First-principles data

- Nb substituting for Ir in amorphous Ir₄₅Ta₅₅, averaged over sites: RPBE on r²SCAN geometries (remark: the same calculation in r2SCAN missed its lab check; a learned potential made the glass; some hops end in hardly any well; some hops differ from the host atom's; only 1 site gave a value; sites were chosen for an easy hop of the host's atom) activation energy of the vacancy hop relative to Ir's own (barrier difference less binding) -0.45 eV